Calculated properties

Q: What does MACE-MPA-0 (machine-learned potential) give for CaOsS$_{3}$ (Pnma)?
A: The formation energy from the elements is -0.75 eV atom⁻¹.

Task: estimate the PBE result for tantalum disulphide (TaS$_{2}$) (P6$_{3}$mc) (remark: doubtful).
Answer: density of states N(E) averaged over approximately E$_{F}$ ± 0.4 eV 0.616 states/eV per atom

Q: What does PBEsol give for Cd$_{3}$Mg$_{4}$S$_{4}$Se$_{3}$ (R3m)?
A: The theoretical bandgap is 1.20 eV.

Q: What does PBE give for MgZnO$_{2}$ (P4/mmm) (under biaxial strain of +3% in the (001) plane, other dimensions fixed)?
A: The static dielectric constant κ is 29.3.

Q: What does r2SCAN give for a two-dimensional crystal of hafnium triselenide (HfSe$_{3}$) (remark: without LO-TO splitting)?
A: The top zone-centre optical mode is 304 cm⁻¹.

Q: What does PBEsol give for CoNiSn$_{4}$ (P4/mmm)?
A: The lowest zone-center optical phonon frequency (negative if imaginary) is 74.92 cm⁻¹.

Q: What does r2SCAN0 give for HgZnSeTe (R3m)?
A: The theoretical min. direct gap is 1.268 eV.

Task: estimate the rev-vdW-DF2 result for a two-dimensional crystal of ZrSnS$_{4}$ (remark: doubtful: the gap is so narrow that the bands may be crossed or inverted).
Answer: theoretical bandgap 0.14 eV

Q: What does SevenNet-l3i5 (machine-learned potential) give for delafossite CuInO2 (R-3m) (+1.6% biaxial strain in the (11-20) plane, other dimensions held)?
A: The lowest zone-center optical phonon frequency (negative if imaginary) is 117.4 cm⁻¹.

Task: estimate the PBE result for GeWO$_{5}$ (Amm2) (remark: doubtful: it includes the strain energy of another functional's geometry).
Answer: formation energy from the elements -1.68 eV atom⁻¹

Q: What does PBEsol give for Mn$_{2}$CoAgSb$_{2}$ (R3m) (in the unit cell of Mn$_{2}$CoCuSb$_{2}$)?
A: The density of states N(E) averaged over approximately E$_{F}$ ± 0.2 eV is 0.261 states/eV per atom, the spin polarization ratio near the Fermi energy is 97.45 % and the largest on-site spin moment is 3.687 μB.

Q: What does PBE+D3(BJ) give for ZrSnS3Se (P3m1) (at 6 GPa)?
A: The unit-cell edge length a is 3.585 angstrom, the cell length c is 10.98 angstrom, the ρ$_{calc}$ is 5.230 g/cm3, the mean NN distance is 2.551 angstrom, the smallest first-neighbour distance of selenium is 2.655 angstrom and the longest center-to-vertex distance in the Se coordination polyhedron is 2.655 angstrom.